Computed values

Compound  Space group  System  Functional  Remark  Result
Ta  Im-3m  randomly placed Cu atoms on Ta sites, 3.0 per 100 lattice sites  LDA on PBEsol geometries  -  electronic density of states at the Fermi energy, N(E_F) 1.2 states/(eV atom)
substitution of Br⁻ for H₂O in [CuBr(H₂O)₄]⁺ to form [CuBr₂(H₂O)₃] in aqueous solution  -  -  ωB97M-V/SMD//B3LYP-D4 with 12 explicit outer waters  this method missed its lab check; the method's mean absolute error on like measurements is 2.5 log units  log₁₀ K_bind (25 °C) 0.5; Δ_rG⦵(25 °C) -2.9 kJ mol⁻¹
hydroxylated (0001) surface of α-Al₂O₃ with a bridging OH density of 15.3 nm⁻²  -  W atom (in a molecule with no bond to the surface; bonded to 4 N) of intact adsorbed W(NtBu)2(NMe2)2, at a coverage of 0.73/nm²  r2SCAN+rVV10  -  shortest W–N bond length 1.77 angstrom; longest W-N bond distance 1.97 angstrom; height relative to the topmost heavy atom of the surface before adsorption 4.6 angstrom
amorphous In-Ga-Zn-O (In:Ga:Zn = 1:1:2)  -  11 non-hydroxyl O atoms (those within 4 Å of the defect) at interstitial H (charge +1; as a hydroxyl; nearest metals Zn at 2.4 Å, Zn at 2.4 Å, Zn at 2.5 Å, In at 2.7 Å and Zn at 2.8 Å)  r2SCAN  not checked against measurements; a learned potential made the glass; includes a lasting rearrangement of the glass; without the cell's charged background, about 0.2 eV higher per unit of positive charge  average O 1s XPS binding-energy shift (initial-state approximation, referenced to the same atoms without the defect) -0.04 eV
the aqueous cleavage of the Si-N bond of SiF3-NHSi(CH3)3 (a cluster model of SiCN) by H3PO4  -  3 further explicit waters, etchant at 1 mol/L, an alternative to the lowest path found, associative path  ωB97M-V/SMD//B3LYP-D4  this method missed its lab check; rough, as a constrained structure stands in for a saddle; ωB97M-V's Si-N barriers are far below those from measured etch rates  overall free-energy barrier ΔG‡ (25 °C, largest climb from the reactants or any earlier minimum) 63.5 kJ mol⁻¹
the aqueous equilibrium [WO(OH)3(H2O)2] + C6H6O2 ⇌ [WO(C6H4O2)(OH)(H2O)2] + 2 H2O  -  ligand, in any protonation state: catecholate  LC-ωPBE-D3(BJ)/SMD//B3LYP-D4 with no outer waters  not checked against measurements, and ωB97M-V/SMD's mean absolute error on binding constants is 9.3 log units  base-10 logarithm of the equilibrium constant at 25 °C 6.0
a-GaZnO (Ga:Zn = 2:1)  -  O atom (neighbours Ga at 1.82 Å (which has 4 O), Ga at 1.82 Å (4 O), Zn at 2.39 Å (5 O); 2.96 Å from the defect) at interstitial H (charge -1; as H on metal; nearest metals Ga at 1.5 Å, Ga at 2.5 Å, Ga at 2.8 Å, Ga at 3.0 Å and Ga at 3.1 Å)  r2SCAN  not checked against measurements; a learned potential made the glass; usually not the lowest form at this charge; without the cell's charged background, about 0.2 eV higher per unit of positive charge; with the core hole its sign may differ  initial-state O 1s core-level binding energy shift relative to the O average in the defect-free film -0.54 eV; ΔE_B(O 1s, initial state) with respect to the same site in the defect-free cell 0.22 eV
conversion of Ta(NH)Br₃* + H* to Ta(NH)Br₂* + HBr* on the N termination of ε-TaN(101̄1)  -  -  optB88-vdW//rev-vdW-DF2  the same calculation in rev-vdW-DF2 missed its lab check; the path's real top is probably higher; only an estimate, as no saddle converged  activation energy relative to the separately adsorbed reactants 1.78 eV
Pt(111)/w-Al₀.₆₇Sc₀.₃₃N(0001)/Pt(111) capacitor in short circuit  -  8 cation planes thick, ordered alloy with zigzag chains of the rarer cation, fcc Pt strained to fit the film, abrupt single-domain model, polarized from bottom to top, with one added H atom in the layer of cation plane 3 from the bottom, one per 55 Å², neutral cell, planes counted from the interface that the polarization points away from  r2SCAN+rVV10  not checked against measurements  layer-averaged cation Bader charge (cation layer 1) 2.23 e; layer-averaged cation Bader charge (cation layer 2) 2.23 e; layer-averaged cation Bader charge (cation layer 3) 2.23 e; layer-averaged cation Bader charge (cation layer 4) 2.23 e; layer-averaged cation Bader charge (cation layer 5) 2.23 e; layer-averaged cation Bader charge (cation layer 6) 2.23 e
hexagonal GaN  -  As_N-Cd_Ga complex, charge 0, spin 1/2, about Cs symmetry, nucleus: Ga with 3 N at 1.92 to 1.94 Å and 1 As at 2.28 Å, 2.28 Å from the atom with the most spin  HSE06  the isotropic part lacks core polarization  ⁶⁹Ga A-tensor eigenvalue of least magnitude -41.2 MHz; ⁶⁹Ga A-tensor eigenvalue of intermediate magnitude -48.2 MHz; principal value of A(⁶⁹Ga) with the greatest magnitude -48.6 MHz
Si(100)-(2×1) dimer rows capped with one Cl per dimer atom, 3.4 Cl per nm² swapped for F  -  one impact of a neutral 25 eV Ar atom, straight down the normal, aimed 1.55 Å off the F atom sitting 1.5 Å above the top and 1.89 Å off the Si atom at the top, slab at 0 K  r2SCAN molecular dynamics  not checked against measurements; one trajectory, not a mean  kinetic energy of the reflected argon atom 1.16 eV; percentage of initial kinetic energy retained by the reflected argon 4.6 %; θ_f (scattered Ar, from normal) 14 deg; angular deflection of the scattered argon from its initial direction 166 deg
c-In₂O₃  -  Cr_In center, charge +2, spin 1/2, on the In site with 6 O at a mean 2.19 Å, about C2 symmetry, nucleus: In with 5 O at 2.14 to 2.17 Å, 3.47 Å from the atom with the most spin, mean of 2 alike  r2SCAN on HSE06 geometries  the isotropic part lacks core polarization  A_iso(¹¹⁵In) 40.8 MHz; ¹¹⁵In anisotropic HF coupling A_aniso (A∥ = A_iso + 2A_aniso) 1.07 MHz
4H-SiC  P6₃mc  Be_Si-F_C complex, energetically preferred configuration in each charge state  HSE06  not checked against measurements  formation enthalpy change ΔH_f of the defect (q = -1, E_F = E_VBM) at -1.5% hydrostatic volumetric strain 41 meV; formation enthalpy change ΔH_f of the defect (q = -1, E_F = E_VBM) at +1.5% hydrostatic volumetric strain -51 meV; formation energy at -2% (001) biaxial strain relative to the unstrained crystal, charge state -1, Fermi level at the valence band maximum -230 meV; formation energy at +2% (001) biaxial strain relative to the unstrained crystal, charge state -1, Fermi level at the valence band maximum -106 meV; strain-induced shift in formation energy for the lowest-energy defect orientation, uniaxial stress along [100], -1% strain, q = -1, E_F = E_VBM -219 meV; strain-induced shift in formation energy for the lowest-energy defect orientation, uniaxial stress along [100], +1% strain, q = -1, E_F = E_VBM -96 meV
TiN  Fm-3m  ordered alloy with Ir on 1 of 8 Ti sites, neutral Ti7IrN8 cell of symmetry Fm-3m  r2SCAN  good to about 1 Å³  solute-induced change in volume ΔV per atom of iridium, referenced to the pure matrix 2.2 Å^3
MoSi₂  I4/mmm  Mo randomly substituted for Si, defect concentration 5.8 per 100 sites overall, 9% on the Si sublattice, FM starting configuration, frozen lattice, orientationally averaged, 1/ρ = 1/ρ_↑ + 1/ρ_↓  PBEsol + Kubo-Greenwood  the true value may be far higher, owing to localization; the host has few or slow carriers, so it may be off severalfold; run without spin, though such a defect may be magnetic; relaxed without spin  residual electrical resistivity 394 μΩ cm; ρ_res/c (c = defect concentration) 68 μΩ cm per % of sites
diffusion of the Sc self-interstitial along the coincidence interface of Al3Sc(111) with N-terminated wurtzite AlN(000-1)  -  4:13 supercell match, relative rotation 13.9°, with the strain (3.2% and 3.2%) applied to AlN  r2SCAN  this method missed its lab check; an idealized interface; the defect's lowest form includes an antisite, and might come apart  ΔE_seg (reference: same defect in bulk Al₃Sc, negative = segregation favored) -4.11 eV